Simulation summary

BeMgCd2Te4 (No. 8) was studied in HSE06 (remark: doubtful: it includes the strain energy of another functional's geometry), where its energy of mixing from BeCd3Te4 and BeMg3Te4 in the Cm structure equals 3.791 meV/atom.